Relaxed structures from a DFT study of the aqueous cleavage of the Ga-O bond of Ga(OH)2(H2O)-OIn(OH)2(H2O) (a cluster model of an oxide of In, Ga, Zn or Sn, such as IGZO or ITO) by H3PO4; 3 further explicit waters

They can include metastable forms and fragments. Learned potentials proposed many of the starting structures.

An intermediate (1 Ga, 17 H, 1 In, 14 O and 1 P atoms, singlet), relaxed in B3LYP-D4 in a continuum of water:
34
pbc="F F F"
O -3.604 0.966 1.05
In -1.699 0.248 0.73
O -2.285 -1.89 1.282
O -0.839 2.089 -0.216
O 0.255 -0.683 0.744
Ga 0.807 -2.052 -0.432
O -0.844 -2.869 -0.724
O 2.198 -3.083 0.161
O -1.969 -0.435 -1.429
O 1.407 -1.242 -2.006
P 1.476 0.262 -2.426
O 0.103 0.908 -2.404
O 2.555 0.996 -1.671
O 1.863 0.206 -3.995
O 2.463 0.9 0.963
O -1.087 1.062 2.746
O 0.789 2.758 1.872
H -4.209 0.567 0.406
H -3.243 -2.038 1.215
H -0.353 1.791 -1.036
H -0.185 2.5 0.399
H -0.8 -3.762 -1.095
H 1.951 -3.604 0.939
H -1.767 -1.399 -1.45
H -1.226 0 -1.943
H -1.825 1.505 3.199
H 2.758 -0.134 -4.162
H 1.009 -0.071 0.935
H 3.265 0.502 1.329
H 1.56 2.181 1.634
H 2.582 0.943 -0.032
H -0.392 1.762 2.598
H -1.858 -2.468 0.586
H 1.145 3.584 2.232

The products' complex (1 Ga, 17 H, 1 In, 14 O and 1 P atoms, singlet), relaxed in B3LYP-D4 in a continuum of water:
34
pbc="F F F"
O 0.707 0.709 1.356
In -0.851 1.201 -0.149
O -2.352 2.1 -1.272
O 0.964 1.959 -1.267
O -0.744 -0.579 -1.442
Ga 0.38 -2.854 0.996
O -0.28 -1.575 2.201
O 0.712 -4.489 1.769
O -0.98 -2.91 -0.268
O 1.682 -1.376 -2.085
P 2.511 -1.262 -0.828
O 4.019 -1.76 -1.117
O 2.68 0.158 -0.308
O 2 -2.207 0.3
O -2.081 4.652 -0.642
O -1.012 3.023 1.17
O -2.164 0.007 1.235
H 0.449 -0.137 1.825
H -2.365 1.736 -2.17
H 0.842 1.951 -2.23
H 1.718 1.328 -1.069
H -0.244 -1.855 3.128
H 1.646 -4.588 2.003
H -0.977 -1.447 -0.984
H -0.822 -3.58 -0.949
H -0.166 3.303 1.558
H 4.068 -2.663 -1.473
H 1.553 0.493 0.866
H -2.935 5.046 -0.411
H -2.293 3.756 -1.037
H 0.181 -0.775 -1.783
H -1.361 3.791 0.633
H -2.884 -0.452 0.773
H -1.601 -0.703 1.668

The reactants' complex (1 Ga, 17 H, 1 In, 14 O and 1 P atoms, singlet), relaxed in B3LYP-D4 in a continuum of water:
34
pbc="F F F"
O -2.235 0.713 -3.005
In -1.24 0.343 -1.239
O -0.813 2.542 -1.086
O 0.78 -0.206 -2.076
O -0.265 0.196 0.704
Ga 0.679 -1.335 1.293
O 2.307 -0.813 2.012
O -0.462 -2.293 2.397
O 0.92 -2.265 -0.308
O 3.39 3.559 -0.004
P 2.582 2.172 0.032
O 1.209 2.51 0.572
O 3.4 1.335 1.101
O 2.62 1.516 -1.322
O -3.09 0.509 0.08
O -2.858 -1.929 1.231
O -1.597 -1.909 -1.191
H -2.527 -0.127 -3.391
H -0.616 2.952 -1.944
H 1.034 -1.027 -1.58
H 1.471 0.474 -1.805
H 2.949 0.482 1.442
H -0.416 -1.996 3.318
H 1.472 -3.058 -0.24
H -2.16 -2.097 -0.399
H 4.251 3.508 -0.453
H 0 2.673 -0.506
H -2.031 -2.089 1.77
H 0.279 1.012 0.827
H -3.911 0.559 -0.437
H -3.15 -0.329 0.611
H -3.545 -2.51 1.588
H -0.717 -2.312 -0.97
H 2.29 -0.763 2.98
